{"compound": "splitting of adsorbed SiF₄ into adsorbed SiF₃ and one F adatom on the Si-terminated (112) face of tetragonal MoSi₂ precovered with fluorine at an areal density of 14.5 atoms/nm²", "system": "supercell area of 1.24 nm²", "method": "r2SCAN+rVV10//rev-vdW-DF2", "remark": "the same calculation in rev-vdW-DF2 missed its lab check on clean surfaces' barriers; the surface itself rearranges; the layer rearranges into a lower form than its reference; the layer has a lower arrangement that the search missed; counts from the reactant's rearranged layer; the top may be too high, as its layer is in a higher form than the reactant's; may include a further rebuilding of the surface; only an estimate, as no saddle converged", "forward barrier E_a,fwd, referenced to the adsorbed reactant [eV]": 3.11}
{"compound": "*CH₃CHCHC(CH₃)O → *CH₃CCHC(CH₃)O + *H on CoSi₂(111) (Si-terminated)", "method": "rev-vdW-DF2", "remark": "this method missed its lab check", "forward barrier E_a,fwd, referenced to the adsorbed reactant [eV]": 0.56, "E_a,app (from the gas-phase reactant) [eV]": -1.10}
{"compound": "reaction Cu(cod)* → Cu(cyclo[CH2CH2CHCHCH2CHCHCH])* + H* on Cu(111)", "system": "cod: 1,5-cyclooctadiene", "method": "optB88-vdW//rev-vdW-DF2", "remark": "the same calculation in rev-vdW-DF2 missed its lab check; the barrier may be too low, as DFT didn't follow the whole path", "forward barrier E_a,fwd, referenced to the adsorbed reactant [eV]": 1.41}
{"compound": "surface reaction N(CH₃)₂(ads) → CH₃NCH₂(ads) + H(ads) on ScSi(010) with mixed Sc/Si termination (c < a < b)", "method": "RPBE//rev-vdW-DF2", "forward barrier E_a,fwd, referenced to the adsorbed reactant [eV]": 1.15}
{"compound": "reaction AlH3(N(CH3)3)* → AlH3* + N(CH3)3* on Al-terminated RuAl(100) precovered with 14.9 Al per nm²", "system": "supercell area of 1.07 nm²", "method": "rev-vdW-DF2", "remark": "this method missed its lab check on clean surfaces' barriers; a bond is so stretched that an adsorbate may be little more than its pieces; an adsorbed state may be short-lived; the barrier may be far too high, as the path may not begin at the reactant's lowest pose; the layer is metastable; only an estimate, as no saddle converged", "forward barrier E_a,fwd, referenced to the adsorbed reactant [eV]": 0.61}
{"compound": "reaction Ta((CH3)3CN)* → TaN* + CH3C(CH3)CH3* on N-terminated ε-TaN(10-11)", "method": "r2SCAN+rVV10//rev-vdW-DF2", "remark": "the same calculation in rev-vdW-DF2 missed its lab check; a lower path, on which other bonds change too, may exist; the barrier may be too low, as DFT didn't follow the whole path", "forward barrier E_a,fwd, referenced to the adsorbed reactant [eV]": 1.36}
{"compound": "the reaction C2H5* → CH3CH* + H* on Al-terminated γ-TiAl(110)", "method": "RPBE//rev-vdW-DF2", "forward barrier E_a,fwd, referenced to the adsorbed reactant [eV]": 1.20}
{"compound": "H-transfer step from adsorbed CHOH to the Mo(321) surface, CHOH* → COH* + H*", "method": "optB88-vdW//rev-vdW-DF2", "remark": "the same calculation in rev-vdW-DF2 missed its lab check", "forward barrier E_a,fwd, referenced to the adsorbed reactant [eV]": 0.42}
{"compound": "the reaction HI* → H* + I* on Si-terminated Mo3Si(110)", "method": "RPBE//rev-vdW-DF2", "forward barrier E_a,fwd, referenced to the adsorbed reactant [eV]": 0.12, "E_a,app (from the gas-phase reactant) [eV]": 0.10}
{"compound": "splitting of SiCl₃CH₂CHCH₂* into CH₂CHCH₂* + SiCl₃* on the mixed nickel/silicon-terminated NiSi(111) surface", "method": "r2SCAN+rVV10//rev-vdW-DF2", "remark": "the same calculation in rev-vdW-DF2 missed its lab check; only an estimate, as no saddle converged", "forward barrier E_a,fwd, referenced to the adsorbed reactant [eV]": 2.36, "E_a,app (from the gas-phase reactant) [eV]": 0.31}
{"compound": "dissociation of adsorbed cyclo[CH(O)CHCHCHCH] into adsorbed Cp and O on Ni(111)", "method": "rev-vdW-DF2", "remark": "this method missed its lab check", "forward barrier E_a,fwd, referenced to the adsorbed reactant [eV]": 0.41}
{"compound": "the reaction CO2* → CO* + O* on Al/Ni-terminated NiAl(110) precovered with 8.5 CO per nm²", "system": "0.94 nm² cell", "method": "r2SCAN+rVV10//rev-vdW-DF2", "remark": "the same calculation in rev-vdW-DF2 missed its lab check on clean surfaces' barriers; the surface itself rearranges", "forward barrier E_a,fwd, referenced to the adsorbed reactant [eV]": 0.90, "reverse activation energy relative to the separately adsorbed products [eV]": 1.34, "E_a,app (from the gas-phase reactant) [eV]": 0.66}
{"compound": "hydrogen atom transfer from adsorbed 1,3-cyclohexadiene to the Co(0001) surface to leave the adsorbed CCHCH₂CH₂CHCH ring", "system": "chd: 1,3-cyclohexadiene", "method": "r2SCAN+rVV10//rev-vdW-DF2", "remark": "the same calculation in rev-vdW-DF2 missed its lab check", "forward barrier E_a,fwd, referenced to the adsorbed reactant [eV]": 0.76, "E_a,app (from the gas-phase reactant) [eV]": -1.13}
{"compound": "the reaction CH2NH* → CH2* + NH* on Al/Rh-terminated RhAl(110)", "method": "RPBE//rev-vdW-DF2", "forward barrier E_a,fwd, referenced to the adsorbed reactant [eV]": 1.06, "E_a,app (from the gas-phase reactant) [eV]": 0.52}
{"compound": "formation of cyclo[C(CH)CHCHCHCH]* and H* from cyclo[C(CH₂)CHCHCHCH]* on the Rh(211) facet", "method": "r2SCAN+rVV10//rev-vdW-DF2", "remark": "the same calculation in rev-vdW-DF2 missed its lab check; the slab's lower magnetic state isn't used", "forward barrier E_a,fwd, referenced to the adsorbed reactant [eV]": 0.75, "E_a,app (from the gas-phase reactant) [eV]": -3.44}
{"compound": "reaction cyclo[C(C(C)(CH))CHCHC(CH2)CHCH]* → cyclo[C(CC)CHCHC(CH2)CHCH]* + CH* on Ru(0001)", "method": "optB88-vdW//rev-vdW-DF2", "remark": "the same calculation in rev-vdW-DF2 missed its lab check", "forward barrier E_a,fwd, referenced to the adsorbed reactant [eV]": 0.93}